DFT results

At the DFT (PBEsol) level, FeNiSi2(010) surface [Pmn21, orthorhombic] (15.9 Å thick film) (remark: doubtful) shows a mean distance to the closest neighbouring atom of 2.271 Å, a slab thickness between the outermost nuclei of 15.11 Å and a minimum atomic pair distance r_min of 2.251 Å.
According to PET-OMat-S (machine-learned potential), a neutral N interstitial in CuAu7 [Fm-3m] (32-atom cell, Au-rich) has an E_form of 2.95 eV.
At the PET-MAD-S 1.6+D3(BJ) (machine-learned potential) level, I2Sr(001) surface [Pnma, orthorhombic] (8.5 Å thick film) shows an E_surf of 0.48 J/m^2.
According to DFT (r2SCAN), Al2AsSb [P-4m2, tetragonal] has a V/N of 26.1 Å³/atom.
According to hybrid DFT (HSE06), Al2AsP(11-20) surface [P3m1, trigonal] (7.9 Å thick film) has a valence band maximum below the vacuum level of 6.12 eV.
According to DFT (PBEsol), the (100) surface of ThOSe [P4/nmm] (10.0 Å film) has a CBM depth below vacuum of 2.95 eV.
According to RPBE, BiIn [P4/nmm, tetragonal] (remark: doubtful) has a near-Fermi-level density of states (DOS, window half-width ≈ 0.2 eV) of 0.303 states/eV per atom.
According to MACE-MPA-0 (machine-learned potential), GeNiPtSi(010) surface [P21/m, monoclinic] (3.6 Å thick film) has an E_surf of 1.01 J/m^2.
According to DFT (PBEsol), vanadium at the tungsten position in MoO6W [P4mm, tetragonal] (1-in-4 replacement) has a cell parameter a of 5.267 Å, a c of 3.996 Å, an avg. dopant–NN distance (5 neighbors) of 1.819 Å and a volumetric strain based on volume per atom of -0.581 %.
At the DFT (PBE) level, the (010) surface of BiSbSe3 [Cc] (11.2 Å film) shows a CBM depth below vacuum of 3.76 eV.
According to rev-vdW-DF2, MgO2Pb [P4mm, tetragonal] has a highest zone-center phonon frequency of the computed cell of 581.2 cm^-1.
At the hybrid DFT (HSE06) level, carbon at the nitrogen position (site 1 of 4) in GeN4Si2 [P21/m, monoclinic] (C doping level: 6.25%) shows a computed energy gap between occupied and unoccupied states of 2.054 eV, a total magnetization of the cell of 1 Bohr magnetons and a maximum site-projected spin moment of 0.397 Bohr magnetons.